Calculated properties

rVV10 run on GeBi2Te4 (R-3m, No. 166), isolated sheet, layer number N = 1 finished: mean nearest-neighbour (NN) spacing = 3.080 angstrom, out-of-plane distance between the outermost atoms = 11.21 angstrom, unit cell dimension a = 4.404 angstrom